First-principles data

With LDA, we obtain for Cd2SSe (Pmn21) a V/N of 25.5 Å³ per atom. With PW91, we obtain for the (100) surface of Ti2CSi (Pmn21) (8.9 Å film) (remark: doubtful: it includes the strain energy of another functional's geometry) a γ_surf of 1.91 J m-2. With PBE, we obtain for GeSi2N4 (I-42d) a V/N of 10.4 Å³ per atom. With revTPSS, we obtain for the (001) surface of karrooite (MgTi2O5) (Cmcm) (5.0 Å film) an EA of 3.03 eV. With PBE, we obtain for a (001)-oriented film of FeB (thickness ≈ 7 Å, P substituted for the outermost B) a magnetization M of 0.58 μ_B/atom. With PBE, we obtain for the (0001) surface of Mn3Sn (P63/mmc) (8.5 Å film) an average DOS within approximately ±0.2 eV of the Fermi level of 1.058 states/eV per atom, a spin polarization near EF of -5.55 % and a maximum site-projected spin moment of 2.698 μ_B. With GLLB-SC, we obtain for Zr2SiGeO8 (I-4, No. 82) a calculated energy gap of 7.17 eV. Calculations on a nanosheet of HfNb3S8 with PBE yield a mean nearest-neighbor separation of 2.493 angstrom, a thickness between the outermost atoms of 3.172 angstrom, a unit-cell edge length a of 6.778 angstrom, a mean nearest-neighbour (NN) distance of hafnium for a coordination number of 6 of 2.548 angstrom and a mean nearest-neighbour (NN) distance of niobium for a coordination number of 6 of 2.494 angstrom. With BLYP, we obtain for TaNb2Si6 (C222, No. 21) (remark: doubtful: it includes the strain energy of another functional's geometry) a heat of formation of -0.17 eV/atom. With PBEsol, we obtain for a (10-10)-oriented surface of HfZr2N3 (P-3m1, No. 164) (5.5 Å thin film) an average DOS within approximately ±0.2 eV of the Fermi level of 0.519 states/eV per atom. Calculations on a nanosheet of SnSSe (P6_3mc, No. 186) (1L) with LDA+SOC (remark: doubtful) yield an ionization energy of 6.33 eV. Calculations on Nb2AlC MAX phase (P6_3/mmc, No. 194) with vdW-DF-cx yield an average DOS within approximately ±0.4 eV of the Fermi level of 0.369 states/eV per atom. With AM05, we obtain for PdNiGeSi (Pmn2_1, No. 31) a calculated energy gap of 0.00 eV. With PBE, we obtain for a (101) film of MnFe (about 8 Å thick ({111} on the underlying cubic axes), with Pt for the outermost Mn) (remark: doubtful: the cells may be in different spin or electronic states, so their differences needn't come from the stated change) a WF of 5.18 eV. Calculations on In2Ga3AlSbAs5 (Cm, No. 8) with PBEsol yield a formation energy referenced to the Cm phases of In2Ga3AlAs6 and In2Ga3AlSb6 of 26.17 meV atom⁻¹. Calculations on a (100)-oriented surface of ordered FeGe0.5Si0.5 (P2_1, No. 4) (4.6 Å thin film) with r2SCAN (remark: doubtful: it includes the strain energy of another functional's geometry) yield a γ_surf of 1.18 J m-2.